{"formula": "rhombohedral In₂AlGaZn₂O₈", "sg": "R3m", "xc": "PBE+D3", "remark": "doubtful: it includes the strain energy of another functional's geometry", "energy of mixing from InGaZnO4 and InAlZnO4 in the R3m structure [meV/atom]": 2.181}